{"formula": "pair of neutral Cr and Sn atoms in vacuum", "case": "lowest-lying electronic state obtained", "xc": "scalar-relativistic r²SCAN", "energy spacing of the two most stable electronic configurations identified at an interatomic distance of 0.3 Å [eV]": 0.35, "energy spacing of the two most stable electronic configurations identified at an interatomic distance of 0.5 Å [eV]": 0.61, "energy spacing of the two most stable electronic configurations identified at an interatomic distance of 0.6 Å [eV]": 0.60, "energy spacing of the two most stable electronic configurations identified at an interatomic distance of 0.9 Å [eV]": 0.71, "energy spacing of the two most stable electronic configurations identified at an interatomic distance of 1 Å [eV]": 0.18, "energy spacing of the two most stable electronic configurations identified at an interatomic distance of 1.1 Å [eV]": 0.46}
{"formula": "gas-phase ligand exchange WH2Cp2 + AlCl3 → WH2CpCl + AlCpCl2", "xc": "ωB97M-V on a saddle from the learned potential OrbMol-v2", "remark": "not checked against measurements; DFT didn't confirm this saddle", "relative electronic energy of the singlet TS for step 2 of 2 (separated reactants taken as zero) [kJ mol⁻¹]": 108.4}
{"formula": "aqueous cleavage of the Si-Si bond of SiH-Si at a corner of a ten-atom cage cut from silicon and capped with H, as on a (111) face (a cluster model of silicon) by water", "case": "+3 explicit H2O, pure H2O, associative", "xc": "PBE0-D3(BJ)/SMD//B3LYP-D4", "remark": "this method missed its lab check", "activation free energy at 25 °C (largest rise from the reactants or any earlier minimum) [kJ mol⁻¹]": 131.2, "base-10 logarithm of the per-bond Eyring rate (s⁻¹) in neat water at 25 °C": -10.2}
{"formula": "dissociative electron attachment to gas-phase TaCl2Br2 yielding Br⁻ and TaCl2Br", "xc": "B2GP-PLYP-D3(BJ)//ωB97X-D3(BJ)", "remark": "not checked against measurements; a ground state's spin is unsure", "thermochemical threshold Eth(0 K) [eV]": 0.69}
{"formula": "cubic AlNi", "sg": "Pm-3m, no. 221", "case": "[110] compression with full transverse and shear relaxation", "xc": "r2SCAN meta-GGA", "stored elastic energy at 0.8% strain in compression [meV atom⁻¹]": 0.5, "stored elastic energy at 2% strain in compression [meV atom⁻¹]": 3.2, "stored elastic energy at 4% strain in compression [meV atom⁻¹]": 12.7, "stored elastic energy at 6% strain in compression [meV atom⁻¹]": 28.1, "stored elastic energy at 8% strain in compression [meV atom⁻¹]": 48.6, "stored elastic energy at 10% strain in compression [meV atom⁻¹]": 72.6}
{"formula": "SiFI2* on Si-terminated t-MoSi2(112)", "xc": "rev-vdW-DF2", "minimum bond length from adsorbed-species silicon to surface molybdenum [Å]": 2.45, "shortest Si-Si bond length at the adsorbate/surface interface [Å]": 2.79, "minimum bond length from adsorbed-species iodine to surface silicon [Å]": 2.76, "fluorine–silicon bond length in the adsorbate [Å]": 1.62, "max. Si-I bond length (adsorbate) [Å]": 2.70}
{"formula": "the gas-phase protolysis MoO2Cl2 + (CH3)2NNH2 → MoO2(CH3N(CH3)NH)Cl + HCl", "xc": "ωB97M-V//ωB97X-D3(BJ)", "remark": "this method missed its lab check on transition metals' reaction enthalpies", "298 K reaction enthalpy [kJ mol⁻¹]": -5.0, "ΔG_rxn (100 °C, 1 bar) [kJ mol⁻¹]": 7.5, "ΔG_rxn (200 °C, 1 bar) [kJ mol⁻¹]": 10.9, "ΔG_rxn (300 °C, 1 bar) [kJ mol⁻¹]": 14.1, "ΔG_rxn (400 °C, 1 bar) [kJ mol⁻¹]": 17.2}
{"formula": "reaction Al(C2H5)3* + ScCp2Cl* → Al(C2H5)3Cl* + ScCp2* on Al/Sc-terminated Al3Sc(111)", "xc": "RPBE//rev-vdW-DF2", "remark": "this method puts whole depositions too far uphill", "reaction energy E_rxn, non-interacting separate adsorbates [eV]": 0.65}
{"formula": "amorphous Ga2O3", "case": "O atom (neighbours Ga at 1.80 Å (which has 4 O), Ga at 1.87 Å (3 O), Ga at 2.23 Å (5 O); 2.91 Å from the defect) at an O vacancy (charge +1; the missing O was bonded to 3 Ga; nearest metals Ga at 1.9 Å, Ga at 2.2 Å, Ga at 2.3 Å, Ga at 3.3 Å and Ga at 3.4 Å)", "xc": "HSE06 on r²SCAN geometries", "remark": "a learned potential made the glass; this form is never the stable one in HSE06", "s-projected atomic spin population (PAW sphere) [electrons]": 0.006, "np↑ − np↓ within the atomic PAW sphere [electrons]": 0.084}
{"formula": "one Cu atom on free-standing monolayer h-BN with a single N vacancy", "case": "where it lands from above, in a periodic sheet of 71 atoms", "xc": "r²SCAN+rVV10", "ε_HOMO relative to E_vac on the atom's side [eV]": -4.42, "E_LUMO vs. vacuum level on the side with the atom [eV]": -2.38}
{"formula": "α-quartz SiO2", "case": "vacancy-H pair (V_Si–H_i), charge -2, spin 1/2, about C1 symmetry, nucleus: O with 1 Si at 1.64 Å, with the most spin", "xc": "r²SCAN on HSE06 geometries", "¹⁷O NQCC [MHz]": -12.9, "Voronoi spin population of the atom [electrons]": 0.853}
{"formula": "zinc-blende ZnSe", "case": "Be replacing Zn (Be_Zn), with 1 × 10²⁰ cm⁻³ of charge-neutral defects", "xc": "PBEsol (partly with r²SCAN force constants) + T-matrix and Boltzmann transport", "remark": "the same calculation in r2SCAN missed its lab check; a lower structure may have been missed; this charge state may not be the stable one", "lattice thermal conductivity reduction at 300 K [%]": 13, "thermal resistivity increment ΔW (300 K) [m K/kW]": 8.1}